Compound	Symmetry	Case	Method	Remark	Formation energy (EF = Eg/2) [eV]
monoclinic lutetium orthoniobate	P2/c	interstitial Nb (Nbᵢ), optimal growth conditions for forming the defect	r²SCAN with HSE06 band edges	-	0.49
rutile (titanium(IV) oxide)	-	Si in an interstitial position (Siᵢ), optimal growth conditions for forming the defect	r²SCAN with HSE06 band edges	further charges may be stable	-4.08
orthorhombic Ca₂Al₂Hf₂O₉ (calcium aluminum hafnium oxide)	Pbcn	Hf-on-Al antisite defect (Hf_Al), optimal growth conditions for forming the defect	r²SCAN with HSE06 band edges	-	0.28
orthorhombic zirconium oxide	Pca2₁	Ru on the Zr site (Ru_Zr), optimal growth conditions for forming the defect	r²SCAN with HSE06 band edges	-	1.47